Simulation summary

Q: What does TASK give for defect complex of Al_In and H near the interface of amorphous Al₂O₃ on amorphous In₃GaZn₂O₈ (in the amorphous Al₂O₃, 0.1 Å away from interface 1) (remark: one site in one model; one charge is only metastable; the glass itself may hold the carrier; includes a wider rearrangement of the stack; involves a charge at which the stack's own anions bond to each other; the same calculation in HSE06 missed its lab check)?
A: The (+3/+1) charge transition level above the VBM of amorphous In₃GaZn₂O₈ is -0.58 eV.

Task: estimate the HISS result for O vacancy with added N near the amorphous HfO₂/amorphous In₃GaZn₂O₈ interface (in the amorphous In₃GaZn₂O₈, 0.5 Å away from interface 2) (remark: one site in one model; the defect moves or rebonds away from this site; the same calculation in HSE06 missed its lab check).
Answer: (+5/+1) charge transition level above the VBM of amorphous In₃GaZn₂O₈ 1.95 eV